At the r²SCAN+rVV10 level, a disordered solid solution of HgxZn1−xSe (x = 0.257) (#216) shows a mixing enthalpy of 11.0 meV atom⁻¹, an interaction parameter of mixing Ω_mix of 0.115 eV per shared site, a crystal density of 6.21 g/cm^3 and a relative volume of mixing ΔV_mix/V_Vegard of -0.3 %.
At the r²SCAN level, a disordered solid solution of VxTi1−xN (x = 0.5) (#225) shows a mixing enthalpy of -17.3 meV atom⁻¹, an interaction parameter of mixing Ω_mix of -0.138 eV per shared site, a crystal density of 5.68 g/cm^3 and a relative volume of mixing ΔV_mix/V_Vegard of 0.7 %.
At the r²SCAN level, a disordered solid solution of Ti3Si0.714Ge0.286C2 (#194) shows a mixing enthalpy of 0.6 meV atom⁻¹, an interaction parameter of mixing Ω_mix of 0.018 eV per shared site, a crystal density of 4.78 g/cm^3 and a relative volume of mixing ΔV_mix/V_Vegard of 0.0 %.
According to r²SCAN+rVV10, a disordered solid solution of CdSn(As1−xPx)2 (x = 0.25) (#122) has a mixing enthalpy of 2.3 meV atom⁻¹, an interaction parameter of mixing Ω_mix of 0.025 eV per shared site, a crystal density of 5.47 g/cm^3 and a relative volume of mixing ΔV_mix/V_Vegard of -0.1 %.
According to r²SCAN, a disordered solid solution of ScxY1−xAlO3 (x = 0.125) (#62) has a mixing enthalpy of 7.9 meV atom⁻¹, an interaction parameter of mixing Ω_mix of 0.359 eV per shared site, a crystal density of 5.22 g/cm^3 and a relative volume of mixing ΔV_mix/V_Vegard of 0.2 %.
According to r²SCAN, a disordered solid solution of GaP1−xAsx (x = 0.509) (#216) has a mixing enthalpy of 6.1 meV atom⁻¹, an interaction parameter of mixing Ω_mix of 0.049 eV per shared site, a crystal density of 4.76 g/cm^3 and a relative volume of mixing ΔV_mix/V_Vegard of -0.1 %.
At the r²SCAN+U level, a disordered solid solution of LaTixY1−xO3 (x = 0.25) (#62) shows a mixing enthalpy of 21.1 meV atom⁻¹, an interaction parameter of mixing Ω_mix of 0.563 eV per shared site, a net magnetic spin moment μ_spin of 0.00 μ_B/atom, a crystal density of 6.03 g/cm^3 and a relative volume of mixing ΔV_mix/V_Vegard of 0.3 %.
According to r²SCAN, a random alloy of SrCuTe0.233S0.767F (P4/nmm) has a mixing enthalpy of 12.2 meV atom⁻¹, an interaction parameter of mixing Ω_mix of 0.274 eV per shared site, a crystal density of 5.22 g/cm^3 and a relative volume of mixing ΔV_mix/V_Vegard of 1.2 %.
According to r²SCAN+U, a disordered solid solution of FeCrO3 (#167) has a mixing enthalpy of 13.7 meV atom⁻¹, an interaction parameter of mixing Ω_mix of 0.137 eV per shared site, a net magnetic spin moment μ_spin of 0.00 μ_B/atom, a crystal density of 5.21 g/cm^3 and a relative volume of mixing ΔV_mix/V_Vegard of 0.1 %.
At the r²SCAN+rVV10 level, a random alloy of Ga0.633Ru0.367Sb (F-43m) (remark: The cell didn't keep the structure that is given, since its atoms moved up to 2.6 Å from their sites and it was strained by 10%, so its values are those of a distorted form) shows a mixing enthalpy of -38.8 meV atom⁻¹, an interaction parameter of mixing Ω_mix of -0.334 eV per shared site, a crystal density of 6.99 g/cm^3 and a relative volume of mixing ΔV_mix/V_Vegard of -9.3 %.
At the r²SCAN level, a disordered solid solution of MnPd1−xNix (x = 0.5) (#123) shows a mixing enthalpy of 48.3 meV atom⁻¹, an interaction parameter of mixing Ω_mix of 0.386 eV per shared site, a net magnetic spin moment μ_spin of 0.00 μ_B/atom, a crystal density of 8.55 g/cm^3 and a relative volume of mixing ΔV_mix/V_Vegard of -1.8 %.
According to r²SCAN, a disordered solid solution of NbxTa1−xFeP (x = 0.75) (#62) has a mixing enthalpy of -0.5 meV atom⁻¹, an interaction parameter of mixing Ω_mix of -0.009 eV per shared site, a crystal density of 8.91 g/cm^3 and a relative volume of mixing ΔV_mix/V_Vegard of 0.0 %.
According to r²SCAN, a random alloy of Hf2Si0.5Ni0.5 (I4/mcm) has a mixing enthalpy of 44.8 meV atom⁻¹, an interaction parameter of mixing Ω_mix of 0.537 eV per shared site, a net magnetic spin moment μ_spin of 0.00 μ_B/atom, a crystal density of 12.15 g/cm^3 and a relative volume of mixing ΔV_mix/V_Vegard of 0.6 %.
According to r²SCAN, a random alloy of Ca3Ge0.095Sn0.905O (Pm-3m) has a mixing enthalpy of 1.0 meV atom⁻¹, an interaction parameter of mixing Ω_mix of 0.058 eV per shared site, a crystal density of 3.75 g/cm^3 and a relative volume of mixing ΔV_mix/V_Vegard of 0.0 %.
At the r²SCAN level, a disordered solid solution of Ag3As0.75P0.25O4 (#218) (remark: The cell didn't keep the structure that is given, since the atoms of one kind of site moved 0.27 Å together, so its values are those of a distorted form) shows a mixing enthalpy of -1.2 meV atom⁻¹, an interaction parameter of mixing Ω_mix of -0.051 eV per shared site, a crystal density of 6.57 g/cm^3 and a relative volume of mixing ΔV_mix/V_Vegard of 0.1 %.
According to r²SCAN, a disordered solid solution of AlxTi1−xN (x = 0.75) (#186) has a mixing enthalpy of 177.6 meV atom⁻¹, an interaction parameter of mixing Ω_mix of 1.894 eV per shared site, a net magnetic spin moment μ_spin of 0.03 μ_B/atom, a crystal density of 3.54 g/cm^3 and a relative volume of mixing ΔV_mix/V_Vegard of 1.8 %.